Calculated properties

the rock-salt TiC(001) surface (8.6-Å-thick slab) was studied in PW91, where its density of states within about 0.2 eV of the Fermi level equals 0.161 states/eV per atom.
Within PW91, the (11-20) surface of Tl2VCS (P-6m2) (6.8 Å film) is found to have a density of states within about 0.2 eV of the Fermi level of 0.496 states/eV per atom and a spin polarisation near the Fermi level of 58.42 %.
Within DFT (PBEsol), a (100)-cut slab of InAl6 (film thickness ~14 Å, {221}-oriented with respect to the parent cubic axes) is found to have a density of states within about 0.2 eV of the Fermi level of 0.428 states/eV per atom.
The (010) surface of WGeSi (Cmmm) (12.0 Å film) was studied in revPBE (remark: doubtful), where its density of states within about 0.2 eV of the Fermi level equals 0.464 states/eV per atom.